Calculated properties

slab model of the antipolar orthorhombic Pbca Hf0.5Zr0.5O2 (211) surface (free-standing, 2 cation layers), indices in the a, b, c = 10.0, 5.2, 5.1 Å setting, Hf/Zr alternating plane by plane, adsorbate-free
functional: LDA on r²SCAN+rVV10 geometries
remark: not checked against measurements; it may have no barrier to the lower form; only metastable
surface energy (mean of both faces): 1.48 J m-2
excess energy over the monoclinic bulk crystal (space group P21/c): 1071.8 meV per cation
absolute value of the vacuum-level discontinuity across the film: 0.03 eV

freestanding (100)-oriented ZrO2 thin film 6 cation layers thick, cut from the ferroelectric orthorhombic Pca2_1 phase, [001] polar axis, added O coverage of 1 per 26 Å² on each face, bound as peroxide
functional: HSE06 on r²SCAN+rVV10 geometries
remark: not checked against measurements; it may have no barrier to the lower form; only metastable
surface energy (mean of both faces, relative to the crystal and free O2 at 0 K): 1.51 J m-2
relative energy ΔE taking the bulk m-phase (P21/c) and isolated O2 at 0 K as zero: 467.0 meV per cation
adsorption energy per O atom as peroxide, relative to the bare film and O2 (negative if favorable): 0.220 eV
absolute value of the vacuum-level discontinuity across the film: 0.00 eV
ionization energy shift with respect to the bare film (referenced to the bulk band edge, average of both faces): -0.09 eV

freestanding (001)-oriented HfO2 thin film 12 cation layers thick, cut from the ferroelectric orthorhombic Pca2_1 phase, polar axis: c, cell area: 26 Å², adsorbed H2O: 2 per face, H⁺ moved from positive to negative face: 1
functional: LDA on r²SCAN+rVV10 geometries
remark: not checked against measurements
surface energy (mean of both faces, relative to the crystal and free H2O at 0 K): -0.62 J m-2
relative energy ΔE taking the bulk m-phase (P21/c) and isolated H2O at 0 K as zero: -35.5 meV per cation
total energy of the corresponding bulk phase relative to the bulk m-phase (P21/c): 48.6 meV per cation